DFT results

At the r2SCAN+rVV10 level, a rearranged form of fluorinated α-Al2O3(1-102), with terminal F and bridging F, after replacing 3.3 O per nm² by 2 F each (surface area of 1.22 nm² per cell) (remark: a rebuilt layer, which a real surface needn't reach; from a provisional projection) shows a mean ICOHP of the intact back bonds to F before the modification (lifted surface Al bonded to 1 F of the added atoms) of -4.90 eV and a mean ICOHP of the intact back bonds to F after the modification (lifted surface Al bonded to 1 F of the added atoms) of -5.19 eV.

At the LC-ωPBE-D3(BJ)/SMD//B3LYP-D4 level, Si–O bond cleavage in SiF3-OSi(OH)3 (a cluster model of SiO2) by OH⁻ in aqueous solution (1 extra explicit H2O, 1 M etchant, associative mechanism) (remark: this method missed its lab check; with so few waters the separated reactants lie too high, so the etchant seems too reactive) shows a ΔG of the reactant complex vs. separated reactants (25 °C) of -37.9 kJ/mol, a ΔG at 25 °C from the separated reactants to the first transition state (Si–O bond formation with hydrogen transfer) of -31.4 kJ/mol, a relative free energy ΔG of the adduct IM1 at 25 °C (separated reactants taken as zero) of -112.6 kJ/mol, a ΔG_TS2 relative to the free reactants (Si-O bond forming, T = 25 °C) of -80.9 kJ/mol, a Gibbs free energy of the second intermediate (adduct) relative to the separated reactants at 25 °C of -79.8 kJ/mol and a Gibbs free energy change from the isolated reactants to the third transition state (coupled Si-O cleavage and H transfer) at 25 °C of -25.8 kJ/mol.

According to HSE06 on r2SCAN geometries, an O atom (bonded to 1 Ga and 3 Zn; 3.66 Å from the defect) at an O vacancy holding one H (charge -1; as H on metal; the missing O was bonded to 2 Ga and 2 Zn; nearest metals Ga at 1.8 Å, Zn at 2.1 Å, Zn at 2.1 Å, Ga at 2.4 Å and Ga at 3.3 Å) in amorphous ternary oxide containing gallium and zinc in a mole ratio of 2 to 1 (remark: such values missed their lab check; a learned potential made the glass; metals trap two of the electrons; includes a lasting rearrangement of the glass) has a ¹⁷O quadrupolar coupling constant C_Q of -4.20 MHz.

At the ωB97X-D3(BJ) level, the transition state of the gas-phase protolysis Sc(Me-amd)Cp2 + N2H4 → Sc(NH2NH)Cp2 + HMe-amd (singlet path; HMe-amd: N,N'-dimethylacetamidine, Me-amd: N,N'-dimethylacetamidinate) shows a distance between the H and N atoms of the bond being made of 1.28 Å and a Mayer bond order (MBO) of the H–N bond being formed of 0.43.

At the RPBE//r2SCAN+rVV10 level, the reaction Co(hfac)* + Hhfac(g) → Co(hfac)2* + 0.5 H2(g) at the added Co atom (originally bonded to 3 Co) on Co(0001) with an adatom (1.31 nm² cell) (remark: not checked against measurements; a state may be metastable; crowded by its periodic images) shows a ligand uptake energy (negative = exothermic) of 0.53 eV.

According to PBEsol, an α-In2Se3-type monolayer of In2SSe2 (Se-In-S-In-Se from the bottom) (in a form that is polar, but stacked as AbBaC, on the polar form's lattice) (remark: not checked against measurements) has a ΔE relative to the polar phase of 10.05 meV per 5-atom cell.

At the harmonic transition-state theory on RPBE//rev-vdW-DF2 level, the reaction Rh(MeCp)(chd)* → Rh(cyclo[CH2CHCHCHCHCH])(MeCp)* + H* on Rh(111) precovered with 10.2 H per nm² (1.57 nm² cell, chd: 1,3-cyclohexadiene) (remark: may be too fast, as any rise to the separated fragments isn't counted; the reactant is unbound in this method, so this means little) shows a log10 of the forward rate constant in s⁻¹ at 200 °C of 5.5, a log10 of the forward rate constant in s⁻¹ at 300 °C of 6.8 and a log10 of the forward rate constant in s⁻¹ at 400 °C of 7.7.

At the HSE06 level, the complex formed by Si substituting for Hf and H in an interstitial position in ferroelectric orthorhombic hafnia (defect charge 0, electron spin 1/2, point symmetry ~C1) (remark: this charge is never the stable one; the electron may be partly the host's own) shows a total net spin on hydrogen atoms of 0.22 electrons, a total net spin on hafnium atoms of 0.03 electrons, a total net spin on oxygen atoms of 0.36 electrons and a total net spin on silicon atoms of 0.39 electrons.

According to ωB97M-V/SMD//B3LYP-D4, aqueous Si-O bond scission in Si(CH3)2(OH)-OSiH3 (low-k OSG cluster model) by 2 HF (direct mechanism without adduct formation, not the lowest-energy route found, 3 extra explicit waters, 1 mol L⁻¹ pre-associated etchant) (remark: this method missed its lab check) has a Gibbs free energy barrier at 25 °C (largest rise from the reactants or any preceding minimum) of 79.8 kJ/mol.

According to HSE06 on r2SCAN geometries, a Ga atom (bonded to 5 O; 3.59 Å from the defect) at interstitial H (charge +1; as a hydroxyl; nearest metals Ga at 2.3 Å, Ga at 2.6 Å, In at 2.8 Å, Zn at 2.9 Å and In at 3.0 Å) in a-InGaZnO4 model prepared by cooling at 3 K/ps (remark: such values missed their lab check; a learned potential made the glass; includes a lasting rearrangement of the glass) has a ⁷¹Ga quadrupole coupling constant (C_Q) of -2.4 MHz.

At the PW6B95-D3(BJ)//ωB97X-D3(BJ) level, the reactant complex of the gas-phase protolysis NiCp2 + CH3SH → Ni(CH3S)Cp + CpH (on the triplet surface) (remark: not checked against measurements) shows a H(298 K) − ΣH(free reactants, 298 K) of -10.6 kJ/mol.

According to r2SCAN ΔSCF on r2SCAN+rVV10 geometries, a surface Si atom (bonded to 2 Ge, and to 2 O of the adsorbate; 1.2 Å below the adsorbate-free surface's top heavy atom) beside intact adsorbed RuO4 on Si0.5Ge0.5(100)-(2×1) with the dangling bond of every dimer atom saturated by one Cl (0.82 nm⁻² coverage) (remark: its lab check passed, but had no case like this; one random arrangement of the alloy; at best metastable, as a reacted form is lower; a bond of the surface opens) has a BE(Si 2p3/2) relative to E_vac of the surface prior to adsorption (single-line experimental calibration) of 106.55 eV, a Si 2p3/2 relative binding energy (substrate line set to zero) of 1.24 eV, a Si 2p3/2 core-level shift excluding final-state screening, relative to the same line of the substrate of 0.74 eV and a Si 2p3/2 core-level shift from the substrate line (final-state part only) of 0.50 eV.

At the r2SCAN ΔSCF on r2SCAN+rVV10 geometries level, a surface Mo atom (bonded to H, 2 O and 10 Mo; 1.1 Å below the adsorbate-free surface's top heavy atom) beside reacted SiH2(NHtBu)2 (split into C8H21N2Si (on O) and H (on Mo)) on Mo(110), with half a layer of O in threefold hollows (2×1) (coverage 0.55 per nm²) (remark: its lab check passed, but had no case like this; other products may be lower) shows a Mo 3d5/2 BE (vs. EF, one-point calibration to experiment) of 228.27 eV, a Mo 3d5/2 relative binding energy (substrate line set to zero) of 0.37 eV, a Mo 3d5/2 core-level shift excluding final-state screening, relative to the same line of the substrate of 0.49 eV and a Mo 3d5/2 core-level shift from the substrate line (final-state part only) of -0.12 eV.

According to optB88-vdW//rev-vdW-DF2, the dissociation of adsorbed Ru(cyclo[CH2CHCHCHCHCH]) into adsorbed Ru and adsorbed cyclo[CH2CHCHCHCHCH] on Ru(10-15) precovered with 11.8 O per square nanometre (in-plane cell area 1.35 nm²) (remark: this method puts whole depositions too far uphill; the layer rearranges into a higher form than its reference, and a lower one may exist; an adsorbed state may be short-lived; the search may have missed a lower arrangement of the layer) has a reaction energy E_rxn, non-interacting separate adsorbates of 0.06 eV.

According to HSE06, Pt in an interstitial position in AlIn3As4 (space group P-43m, no. 215) (chemically ordered alloy) (remark: a lower state may be missing; this method missed its lab check on levels) has a zero-phonon line (ZPL) for electron capture at q = +1 of 0.73 eV, a reorganisation energy λ for electron capture by a centre of charge +1 of 0.29 eV, an average phonon energy ⟨ħω⟩ for electron trapping at a defect of charge +1 of 18 meV, a HR factor S, lower limit (e⁻ capture, charge state +1) of 16.1, a classical electron capture barrier ΔEb (initial charge +1) of 0.17 eV and a PL band maximum ħω_max for radiative capture of a CBM electron in charge state +1 of 0.44 eV.

According to r2SCAN with HSE06 band edges, Se substituting for O in zircon (ZrSiO4) has a zero-phonon line (ZPL) for electron capture at q = +3 of 4.30 eV, a reorganisation energy λ for electron capture by a centre of charge +3 of 0.96 eV, an average phonon energy ⟨ħω⟩ for electron trapping at a defect of charge +3 of 61 meV, a HR factor S, lower limit (e⁻ capture, charge state +3) of 15.6, a classical electron capture barrier ΔEb (initial charge +3) of 2.91 eV and an emission FWHM at room temperature for electron capture in charge state +3 of 0.63 eV.